Calculated properties

a mean-field microkinetic model on rev-vdW-DF2 (worse than guessing on published processes) run on Mo(C₆H₆)₂/NH₃ thermal ALD process for Mo on Mo(111), doses: 10 Pa for 2 s then 100 Pa for 10 s, with 5 s purges (remark: this model missed its lab check; the model has no sink for the precursor's carbon, so any that stays limits growth; saturation is unsure, as dense layers rebuild the surface; no growth of Mo, with solid MoC favoured; that may be false, as this functional puts deposition too far uphill) finished: net per-cycle Mo growth at 400 °C = 0.00 atoms/nm²
a mean-field microkinetic model on r2SCAN+rVV10//rev-vdW-DF2 (worse than guessing on published processes) run on thermal atomic layer deposition of MoSi₂ on the Si-terminated (101̄1) surface of hexagonal MoSi₂ using MoF₆ followed by Si₃H₈, doses: 10 Pa for 2 s then 100 Pa for 10 s, with 5 s purges (remark: this model missed its lab check; some by-products' volatility is assumed; saturation is unsure, as dense layers rebuild the surface; self-limited growth, off the film's composition) finished: net per-cycle Mo growth at 100 °C = 0.45 atoms/nm², net per-cycle Si growth at 100 °C = 0.29 atoms/nm²